First-principles data

formula, system, method, remark, log10 of the uptake rate on W(110) over that on Si3N4 (250 °C), log10 of the uptake rate on W(110) over that on Si3N4 (400 °C), log10 of the uptake rate on W(110) over that on Si3N4 (550 °C)
bare W(110) versus amorphous Si3N4 with 4.3 NH2 and 4.3 NH per nm², "initial uptake of MoF6 after the inhibitor bis(dimethylamino)dimethylsilane (100 Pa; a layer with a one-molecule gap in each cell wherever it stays), precursor at 10 Pa", transition-state theory on rev-vdW-DF2//r²SCAN+rVV10 (no better than guessing on published processes), "this method missed its lab check on sticking probabilities; first steps on ideal surfaces, not a film's selectivity; one patch of a glass that a learned potential made; the slab has a lower form; this approach missed its lab check on selectivity; uptake on W(110) may be too high", 2.2, 2.9, 3.3